Calculated properties

At the PBEsol+DMFT level, the Cr5Ir (110) surface (P4/mmm) (8.0 Å thick) shows a calculated electronic band gap of 0.00 eV. At the optPBE-vdW level, Ca2Mg6Y (P6/mmm) shows a calculated electronic band gap of 0.00 eV. According to HSE12s, Ag3CaGa3 (P21/m) has a calculated electronic band gap of 0.00 eV. At the DFT-HSE06 level, the (11-20) surface of Ge6SiC (R3m) (7.6 Å film) shows a calculated electronic band gap of 0.51 eV. According to DFT-HSE06, the GeHgTe4Tl2 (100) surface (I-42m) (8.3 Å thick) has a calculated electronic band gap of 1.64 eV. According to DFT-HSE06, K2PdS2 (Cmc21) has a calculated electronic band gap of 2.30 eV. According to DFT-PBEsol, CsF4TlZn (Fmm2) has a calculated electronic band gap of 3.97 eV. At the sX-LDA level, CsI3Mg (P63/mmc) shows a calculated electronic band gap of 3.59 eV. Measurements on it find a band gap of 4.8 eV (CsNiCl3 type, approximate value). According to DFT-HSE06, the Mo8Ti (110) surface (I4/mmm) (13.3 Å thick) has a calculated electronic band gap of 0.00 eV. According to DFT-HSE06, MnFeGe (Pnma) has a calculated electronic band gap of 0.00 eV. At the DFT-HSE06 level, IrRhTi2 (Cmcm) shows a calculated electronic band gap of 0.00 eV. According to DFT-HSE06, a (100) film of MgY4In3 (about 10 Å thick ({110} on the underlying cubic axes), with Pb for the outermost In) has a calculated electronic band gap of 0.00 eV. According to vdW-DF-cx, AlGa2P3 (Cc) has a calculated electronic band gap of 1.57 eV. At the DFT-HSE06 level, MgTe2 (Pnnm) shows a calculated electronic band gap of 1.48 eV. At the WC level, B3N6NaPb4 (Im-3m) shows a calculated electronic band gap of 0.00 eV. According to DFT-PBEsol, the (100) surface of HfPdCuSi2 (I-4m2) (3.8 Å film) has a calculated electronic band gap of 0.00 eV.